With PBEsol on r2SCAN geometries, we obtain for an extra In atom in amorphous Ta3N5 (charge +3, mean over cells) (remark: not checked against measurements; a learned potential made the glass; a lower path may be missing) a barrier for 10 Å migration out of its deepest site of 3.41 eV. Calculations on the reaction Al(hfac)I2* → AlI2* + hfac* on Al/Cu-terminated θ-CuAl2(101) (hfac: hexafluoroacetylacetonate) with harmonic transition-state theory on RPBE//rev-vdW-DF2 (remark: DFT didn't follow the whole path; the reactant is unbound in this method, so this means little) yield a log10 k_f(200 °C) in s⁻¹ of 7.2, a log10 k_f(300 °C) in s⁻¹ of 8.3 and a log10 k_f(400 °C) in s⁻¹ of 9.0. Calculations on a Ga atom (bonded to 4 O; 3.60 Å from the defect) at an O vacancy holding one H (charge +1; as H on metal; the missing O was bonded to 2 Ga and 1 Zn; nearest metals Ga at 1.7 Å, Zn at 2.0 Å, Ga at 2.9 Å, Zn at 3.1 Å and Ga at 3.4 Å) in amorphous Ga-Zn-O with Ga:Zn = 1:5 with HSE06 on r2SCAN geometries (remark: such values missed their lab check; a learned potential made the glass) yield a quadrupole interaction constant C_Q of the ⁷¹Ga nucleus of -11.1 MHz. With rev-vdW-DF2//r2SCAN+rVV10, we obtain for the reaction GeH4(g) → GeH3* + H* (dissociative adsorption; GeH3 goes to the N atom and H to the Ga atom) at two top atoms that face each other across a trough (bare Ga and bare N) on adsorbate-free GaN(10-10) (in-plane supercell area 1.32 nm²) (remark: r2SCAN+rVV10 missed its lab check on barriers) a surface reaction barrier from the adsorbed reactant, E_act of 0.31 eV, a transition-state energy relative to the separated reactants of -0.11 eV and an energy barrier of the reverse step of 1.06 eV. Calculations on the homogeneous gas-phase protolytic reaction between SiI3CH3 and HI producing SiI4 and CH4 with ωB97M-V//ωB97X-D3(BJ) yield a reaction enthalpy ΔH_r (298 K) of -53.6 kJ mol⁻¹, a ΔG_rxn (100 °C, 1 bar) of -44.7 kJ mol⁻¹, a ΔG_rxn (200 °C, 1 bar) of -41.5 kJ mol⁻¹, a ΔG_rxn (300 °C, 1 bar) of -38.0 kJ mol⁻¹ and a ΔG_rxn (400 °C, 1 bar) of -34.2 kJ mol⁻¹. With PBEsol, we obtain for 1L TaOClI (NbOI2 prototype) with alternating Cl and I bridges and Cl-bridged metal dimers (optimized from a polar starting geometry) (remark: the same calculation in r2SCAN+rVV10 missed its lab check; it has no polar well) a δ_M along the M–O chain axis of 0.000 Å. With HSE06 ΔSCF on r2SCAN+rVV10 geometries, we obtain for a C atom (in C8H21N2Si; bonded to 3 H and C, and to Cu of the surface) of reacted SiH2(NHtBu)2 (split into C8H21N2Si (on Cu and O) and OH (with O from the slab, with no bond to the surface)) on bare Cu2O(111) (coverage 0.81 per nm²) (remark: not checked against measurements; another termination may be more stable; the surface is metastable, as it has a lower form; includes a rearrangement of the slab; other products may be lower) a core-level C 1s binding-energy shift (relative to C bonded to 3 H and C in gaseous SiH2(NHtBu)2) of 0.07 eV. With RPBE on rescaled r2SCAN geometries, we obtain for interstitial He in tantalum (Ta) (P42/mnm) (other low-energy He position, CN = 4 (Ta), 1.83 Å to the nearest regular Ta lattice site) (remark: not checked against measurements) a ΔE without ZPE vs. the lowest-energy r2SCAN site (He next to 4 Ta) of -0.01 eV. With DD-PBE0 on HSE06 geometries, we obtain for a Te dopant on an O site in baddeleyite (zirconia) (charge +1, spin 1/2, on the O site with 3 Zr at a mean 2.09 Å, about C1 symmetry, nucleus: O with 4 Zr at 2.18 to 2.30 Å and 1 O at 2.51 Å, 2.88 Å from the atom with the most spin) (remark: this charge is never the stable one) a ¹⁷O A_iso of -27.2 MHz, an axial component of the ¹⁷O hyperfine tensor, (A∥ − A_iso)/2 of -6.90 MHz and a Voronoi atomic spin population ρ of 0.053 electrons. Calculations on Li substituted at the Ti position in non-crystalline Ti42Si8N50 (mean across local environments, one per site) with RPBE on r2SCAN geometries (remark: not checked against measurements; a learned potential made the glass) yield an E_sub with μ_Li and μ_Ti set to the bulk elements of 0.80 eV. Calculations on Y/V co-substituted anatase TiO2 with 1 Y and 1 V on the Ti sublattice per 16 f.u. (relaxed to zero stress, lowest-energy configuration sampled, SG P1) with HSE06 on r2SCAN+rVV10 geometries (remark: not checked against measurements) yield a computed band gap of 3.49 eV. Calculations on the elementary step MoBr4(ads) + Si(ads) → MoBr3(ads) + SiBr(ads) on Si-terminated Mo3Si(110) at a precoverage of 8.9 Si nm⁻² (slab cell with a surface area of 1.35 nm²) with harmonic transition-state theory on rev-vdW-DF2 (remark: this method missed its lab check on clean surfaces' barriers; an adsorbed state may be short-lived; only an estimate, as no saddle converged; may be too fast, as any rise to the separated fragments isn't counted) yield a common logarithm of the rate constant of the forward reaction in s⁻¹ per site, at 200 °C and unit coverages of 4.6, a common logarithm of the rate constant of the forward reaction in s⁻¹ per site, at 300 °C and unit coverages of 6.1 and a common logarithm of the rate constant of the forward reaction in s⁻¹ per site, at 400 °C and unit coverages of 7.1. With DD-RSH-CAM, we obtain for interstitial Ni in ordered Ga0.25Al0.75P (P-43m) (alloy with an ordered atomic arrangement) (remark: a lower state may be missing; this method missed its lab check on levels) a ZPL position for electron capture by a center of charge +2 of 1.73 eV, a relaxation energy E_rel (electron capture, initial charge +2) of 0.19 eV, a mean phonon energy E_ph for capture of an electron by the +2 charge state of 41 meV, a Huang–Rhys factor (lower bound) for electron capture in the +2 charge state of 4.7, a classical barrier for nonradiative electron capture in the +2 charge state of 3.04 eV and an emission peak energy for radiative electron capture in charge state +2 of 1.53 eV. Calculations on interstitial O near the interface of amorphous HfO2 on amorphous Al2O3 (0.9 Å into the amorphous HfO2 from interface 1, bonded to 1 Hf + 1 O at charge +2, bonded to 2 Al + 1 Hf at charge -2) with HSE06 (remark: one site in one model; a metastable level; includes a wider rearrangement of the stack; not converged with the cell's size; its depth differs with its charge; this method missed its lab check) yield a (+1/-2) charge transition level above the a-HfO2 VBM of 1.65 eV, a (0/-1) charge transition level above the a-HfO2 VBM of 2.05 eV, a separation between the amorphous HfO2 conduction-band edge and the 0/-1 trap level, E_C − E_t of 3.51 eV, a (0/-1) charge transition level above the a-Al2O3 VBM of 2.20 eV and a separation between the amorphous Al2O3 conduction-band edge and the 0/-1 trap level, E_C − E_t of 3.23 eV. Calculations on gaseous ZnH(SiH3) (name: hydrido(silyl)zinc) with binary-encounter-Bethe (BEB) theory on G0W0 levels//ωB97X-D3(BJ) (remark: not checked against measurements) yield a total electron-impact ionization cross section at 10 eV of 0.0694 Å², a total electron-impact ionization cross section at 12 eV of 0.486 Å², a total electron-impact ionization cross section at 15 eV of 1.84 Å², a total electron-impact ionization cross section at 20 eV of 3.90 Å², a total electron-impact ionization cross section at 30 eV of 6.43 Å² and a total electron-impact ionization cross section at 50 eV of 8.06 Å². With G0W0@ωB97X-D3(BJ)//ωB97X-D3(BJ), we obtain for gaseous AlH3(thf) (name: trihydrido(tetrahydrofuran)aluminium) (remark: not checked against measurements) a BE of occupied level 8 (levels counted from the highest, degeneracies grouped) of 15.8 eV, a BE of occupied level 9 (levels counted from the highest, degeneracies grouped) of 16.8 eV, a BE of occupied level 10 (levels counted from the highest, degeneracies grouped) of 18.1 eV, a BE of occupied level 11 (levels counted from the highest, degeneracies grouped) of 18.5 eV, a BE of occupied level 12 (levels counted from the highest, degeneracies grouped) of 20.8 eV and a BE of occupied level 13 (levels counted from the highest, degeneracies grouped) of 21.2 eV. With rev-vdW-DF2//r2SCAN+rVV10, we obtain for the reaction WF6 → WF5* + F* (dissociative adsorption) on adsorbate-free Rh(111) (in-plane supercell area 0.99 nm²) (remark: r2SCAN+rVV10 missed its lab check on barriers; its electronic state is in doubt; r2SCAN+rVV10's magnetism here may be an artefact; the saddle covers only part of the step; the saddle may be that of another motion) a surface reaction barrier from the adsorbed reactant, E_act of 0.28 eV, a transition-state energy relative to the separated reactants of 0.24 eV, an energy barrier of the reverse step of 0.04 eV and an overall energy barrier (largest rise from any state to a later one) of 0.28 eV. Calculations on gaseous Si(GeH3)F3 (name: trifluoro(germyl)silane) with binary-encounter-Bethe (BEB) theory on Hartree-Fock orbitals with an ωB97M-V threshold (remark: this method missed its lab check) yield a maximum total electron ionization cross section σ_max of 8.76 Å². With r2SCAN, we obtain for vacancy-mediated Ga diffusion in niobium carbide (NbC) (Fm-3m) (C-substitutional, in a pair with V_C, rich limits at Δμ_i = 0 or zero vacancy formation energy, whichever is reached first, without other compounds) (remark: this method missed its lab check; diffusion in real samples may be far faster) an activation energy of diffusion with equilibrium vacancies, Nb-rich of 2.72 eV and an activation energy of diffusion with equilibrium vacancies, C-rich of 2.78 eV. With HSE06-D3//r2SCAN+rVV10, we obtain for ZrCl4 adsorbed on AlN(0001), with three F for every four top Al atoms (coverage 1.00 per nm², intact) (remark: not checked against measurements; the slab has an unscreened polarization field; a bond of the surface opens) an E_ads (negative for stable adsorption) of -3.65 eV. Calculations on SiH3N(CH3)2 adsorbed on Co/Si-terminated CoSi(100) precovered with 4.3 PF3 per nm² (1.17 nm² cell) with optB88-vdW//rev-vdW-DF2 (remark: the same calculation in rev-vdW-DF2 missed its lab check on clean surfaces; an adsorbed state may be short-lived; it may split as it lands) yield a ΔE_ads relative to the clean surface (positive = weaker adsorption) of 0.66 eV. Calculations on O2 adsorbed on (10-15)-oriented Ru precovered with ethylbenzene at 1.8 × 10¹⁴ molecules/cm² (1.69 nm² cell, PhEt: ethylbenzene) with rev-vdW-DF2 (remark: this method missed its lab check on clean surfaces; an adsorbed state may be short-lived; only a state on top of the layer, and a chemisorbed one may have been missed; it may split as it lands) yield an adsorption energy (negative values indicate binding) of -0.30 eV. Calculations on diffusion of the pair of substitutional Mg and a vacancy on Si sites along the (112)[1-10] symmetric tilt grain boundary in C11b WSi2 with RPBE (remark: not checked against measurements) yield an activation energy for migration along [1-10] of 2.24 eV, an activation energy for migration along [11-1] of 3.21 eV, an excess migration barrier over bulk for the easiest direction of 1.46 eV and a migration barrier in the easiest direction minus the bulk's, plus the segregation energy of -0.48 eV. Calculations on one Ne atom in amorphous SnO2 (at one cell's bottleneck, in a ring of 5 Sn and 5 O atoms, centred 1.64 Å from the nearest atom of the undisturbed glass, closest contact Ne to O 2.19 Å, at the transition state) with r2SCAN+rVV10 (remark: a learned potential made the glass) yield a highest harmonic frequency from the guest-only partial Hessian of 470 cm^-1 and a harmonic wavenumber ν̃ of the 2nd highest guest mode in a rigid glass matrix of 320 cm^-1. With binary-encounter-Bethe (BEB) theory on G0W0 levels//ωB97X-D3(BJ), we obtain for gaseous InCl(NMe2) (name: chloro(dimethylamido)indium) (remark: not checked against measurements) a total electron-impact ionization cross section at 70 eV of 16.9 Å², a total electron-impact ionization cross section at 100 eV of 16.3 Å², a total electron-impact ionization cross section at 200 eV of 12.9 Å², a total electron-impact ionization cross section at 500 eV of 7.68 Å² and a total electron-impact ionization cross section at 1000 eV of 4.69 Å². With optB86b-vdW, we obtain for a heterobilayer of SnSSe over ZrSe2, stacked AbC AcB, with atomic planes Se, Sn, S from the bottom up in the upper layer (site order bottom to top, uppercase = anion, coherently strained layers) (remark: not checked against measurements) a potential step (top vacuum minus bottom vacuum) of -244.7 mV, an interlayer shear mode frequency in the rigid-layer approximation of 17.0 cm^-1 and an interlayer breathing mode frequency in the rigid-layer approximation of 31.8 cm^-1. Calculations on Al(C2H5)2Cp adsorbed on Al-terminated D023-ZrAl3(110) with detailed balance with unit sticking on r2SCAN+rVV10//rev-vdW-DF2 (remark: the same calculation in rev-vdW-DF2 missed its lab check on binding energies; some starts fell apart, so it may be short-lived) yield a log10 k_des (s⁻¹) at 200 °C of 2.9, a log10 k_des (s⁻¹) at 300 °C of 5.7 and a log10 k_des (s⁻¹) at 400 °C of 7.6. Calculations on an O atom (bonded to 2 Si at 1.57 to 1.76 Å with an angle of 133°; 2.3 Å from the defect's centre; 5.0 Å into the amorphous SiO2 from the interface) at interstitial H (charge -1; 4.7 Å into the amorphous SiO2 from the interface) in a stack of (001)-oriented monoclinic HfO2 on amorphous SiO2 with PBEsol ΔSCF on HSE06 geometries (remark: atoms' shifts narrowly missed their lab check; one small model of the interface; includes this model's interface dipole) yield a ΔE_B(O 1s) relative to the average inside defect-free monoclinic HfO2 of -0.83 eV, an O 1s ΔBE, initial-state part (ref. mean line inside defect-free m-HfO2) of -2.27 eV and a final-state contribution to the O 1s core-level shift relative to the average line inside defect-free monoclinic HfO2 of 1.44 eV. With LAK on r2SCAN geometries, we obtain for an O atom (bonded to 3 In and 1 Ga; 3.29 Å from the defect) at an O vacancy (charge 0; the missing O was bonded to 1 In, 1 Ga and 1 Zn; nearest metals Zn at 1.5 Å, In at 1.6 Å, Ga at 2.6 Å, Ga at 3.3 Å and In at 3.7 Å) in InGaZnO4 (amorphous, quench rate = 3 K/ps) (remark: such values missed their lab check; a learned potential made the glass) a ¹⁷O quadrupole coupling constant (C_Q) of 3.33 MHz. With r2SCAN, we obtain for interstitial Cl in tantalum nitride (TaN) (P-6m2) (lowest-energy site, Cl kicks out N and occupies its site, Cl coordinated by 6 Ta and 4 N, host N displaced off-lattice) a net Bader charge of chlorine of -0.91 e and a Cl Bader volume of 12.9 Å3. Calculations on the band of the Si-N stretch of NH2 bonded to Si (mixed with the motion of the slab's own bonds; 3 modes per cell) at the reacting site after the step N-H* + Hf(MeCp)2Me(OMe) → N-Hf(MeCp)2(OMe)* + CH4 on β-Si3N4(0001) with 6.0 NH2/nm² and 6.0 NH/nm² (1.5 nm² per periodic cell) with rev-vdW-DF2 (remark: such values missed their lab check in r2SCAN+rVV10; the product may have lower forms) yield an intensity-weighted average harmonic wavenumber of 829 cm^-1. With HSE06 on r2SCAN geometries, we obtain for an O atom (bonded to 1 In and 2 Ga at 1.92 to 2.06 Å) in amorphous In-Ga oxide (In:Ga = 2:1) (defect-free, quenched sample 5) (remark: such values missed their lab check; a learned potential made the glass) a ¹⁷O quadrupole coupling constant (C_Q) of 6.40 MHz.